First-principles data

Formula, Space group, Case, Theory, Remark, Surface formation energy [J/m²]
rocksalt calcium selenide, Fm-3m, "(001) face, thickness t = 11.8 Å", DFT-r2SCAN, -, 0.45
CaHfNP, R3m, "(11-20) face, thickness t = 7.0 Å", DFT (LDA), doubtful: it includes the strain energy of another functional's geometry, 1.38